DFT results

Within HSE06, the vacancy–vacancy complex (VHf–VO) in m-HfO<sub>2</sub> (charge -1, spin 1/2, on the O site with 3 Hf at a mean 2.08 Å, about C1 symmetry, nucleus: Hf with 7 O at 2.04 to 2.26 Å, 4.6 Å from the atom with the most spin) (remark: this charge is never the stable one; the isotropic part lacks core polarization) is found to have a ¹⁷⁷Hf principal hyperfine coupling constant (smallest in magnitude) of 1.75 MHz, a hafnium-177 hyperfine interaction tensor eigenvalue with the middle absolute value of 1.77 MHz and a hafnium-177 hyperfine interaction tensor eigenvalue farthest from zero of 3.88 MHz.